At the r²SCAN+D3(BJ)-ATM+SOC level, GaSbO3 [R3m] (at 1.5 GPa) shows a volume of 12.3 A^3/atom.
At the r2SCAN level, ordered In0.5Al0.5N [Pmc21] shows a volume of 12.8 A^3/atom.
According to MACE-MPA-0 (machine-learned potential), the Ru-Pt-Al compound Ru3PtAl4 [Pmmm] has a volume of 13.7 A^3/atom.
According to PBEsol, C3Si7 [Imm2] has a volume of 14.2 A^3/atom.